r²SCAN gives CsPt2In in C2/c, no. 15 a crystallographic density D_x of 10.29 g/cc, an E_hull (compound itself excluded from the hull) of 304 meV per atom, a cohesive energy per atom of 3.72 eV per atom and a total density of states (TDOS) at E_F of 0.34 per eV per atom.
r2SCAN+rVV10 predicts that In2WO5(O2) in P2_1/c, no. 14 has a crystallographic density D_x of 7.46 g/cc, an E_hull (compound itself excluded from the hull) of 86 meV per atom and a cohesive energy per atom of 5.18 eV per atom.
r²SCAN gives Ta2VFe2CoSb3 in P3m1, no. 156 a crystallographic density D_x of 10.31 g/cc, an E_hull (compound itself excluded from the hull) of 52 meV per atom, a cohesive energy per atom of 4.88 eV per atom and a total density of states (TDOS) at E_F of 0.54 per eV per atom.
r²SCAN gives Ag2Th2N2TeSe in R3m, no. 160 a crystallographic density D_x of 8.84 g/cc, an E_hull (compound itself excluded from the hull) of 111 meV per atom and a cohesive energy per atom of 5.30 eV per atom.